Within DFT-PBEsol, uranium iron arsenide (UFeAs2) (P4/nmm, tetragonal) (+2% uniaxial strain along [100]) is found to have an average volume per atom of 17 Å³/atom.
intermetallic CrCo (Pm-3m, cubic) (on the lattice of CrAl) was studied in DFT-PBEsol, where its calculated band gap Eg equals 0.0 eV.
CoNi2In (P4/mmm) was studied in DFT-PBEsol, where its elastic constant C33 equals 185.5 GPa, its elastic constant C44 equals 95.18 GPa and its highest spin moment of any atom equals 1.627 μB.
intermetallic CoPd4Sn5 (P4/mmm, tetragonal) was studied in DFT-PBEsol, where its ρ equals 10.24 g/cc, its mean nearest-neighbor separation equals 2.813 Å, its cell length a equals 3.225 Å, its unit-cell parameter c equals 16.81 Å and its first-shell ⟨d⟩ at the Sn site equals 2.923 Å.
MgCd4S4Se (Imm2, orthorhombic) was studied in DFT-r2SCAN, where its CBM effective mass equals 0.17 m_0.
Within GFN1-xTB (tight binding), silicon carbide (P3m1, trigonal) (+2% biaxial strain in the (11-20) plane) is found to have a CBM effective mass of 0.62 m_0. As measured, unstrained SiC (phase not stated) has an electron mass of 0.6 m_e (mean value).
Within DFT-r2SCAN, intermetallic Ba3In2Bi4 (C2/m, monoclinic) (+1.5% uniaxial strain along [001]) is found to have an average volume per atom of 39 Å³/atom.
Within DFT-PBEsol, lanthanum palladium boride (LaPd3B) (Pm-3m, cubic) is found to have a calculated band gap Eg of 0.0 eV.
Within MS-B86bl, intermetallic FeIr2Co (Pmmn, orthorhombic) (+2% biaxial strain in the (001) plane) is found to have an average DOS within approximately ±0.2 eV of the Fermi level of 0.916 states/eV per atom, a spin polarization near the Fermi level of 42.47 % and a highest spin moment of any atom of 2.518 μB.
NdCo2Cd (Pmma) was studied in DFT-r2SCAN (remark: 4f levels left out), where its calculated band gap Eg equals 0.0 eV.
C8H8BrNO2 (P2_1, monoclinic) (at 1 GPa) was studied in rVV10 (remark: without LO-TO splitting), where its top zone-centre optical mode equals 3496 1/cm.
Within DFT-HSE06, intermetallic TiWNi2Al4 (Pmm2, orthorhombic) is found to have a formation energy of -0.3 eV/atom.